With r2SCAN, we obtain for Hf3Co6Si2 [Im-3m] a net magnetization of 0.40 μB/atom. Calculations on TlVAsO₆ [C2] with r2SCAN yield a net magnetization of 0.00 μB/atom.